First-principles data

- bixbyite In₂O₃, germanium–tin defect pair (Ge(In)–Sn(In)): hybrid DFT (HSE06) binding energy (> 0 is attractive) for Ge(In)[+] + Sn(In)[+] → (Ge(In)–Sn(In))[2+] -0.42 eV
- CuAu-type In₀.₅Ga₀.₅As, vacancy–vacancy defect pair (V(As)–V(Ga)), alloy with ordered site occupancy: DFT (r2SCAN) (remark: v_Ga can rearrange into a lower defect) binding energy (> 0 is attractive) for V(As)[+] + V(Ga)[−] → (V(As)–V(Ga))[0] 1.45 eV, binding energy (> 0 is attractive) for V(As)[+] + V(Ga)[3−] → (V(As)–V(Ga))[2−] 1.73 eV